{"formula": "Ni4ZnO5", "sg": "Immm", "case": "(001) face, 14.6 Å film", "xc": "HSE06", "remark": "not the ground state", "calculated energy band gap [eV]": 1.88}
{"formula": "SrMgGe3", "sg": "Cmcm", "xc": "PBEsol", "calculated energy band gap [eV]": 0.00}
{"formula": "Hg5Se2Te3", "sg": "I-4m2", "xc": "PBEsol", "calculated energy band gap [eV]": 0.00}
{"formula": "RbMgAgTe2", "sg": "I-4m2", "case": "(100) face, 11.2 Å film", "xc": "HISS+SOC", "calculated energy band gap [eV]": 1.62}
{"formula": "Hf5ZrRu6", "sg": "Cmmm", "case": "(010) face, 20.5 Å film", "xc": "HSE06", "calculated energy band gap [eV]": 0.00}
{"formula": "W6PtAl", "sg": "Pm-3", "xc": "HSE06", "calculated energy band gap [eV]": 0.00}
{"formula": "Ta3Te5Se", "sg": "Cm", "xc": "HSE06+D3(BJ)", "calculated energy band gap [eV]": 0.00}
{"formula": "GaAl2PAs2", "sg": "Immm", "case": "(001) face, 11.3 Å film", "xc": "HSE06", "calculated energy band gap [eV]": 0.00}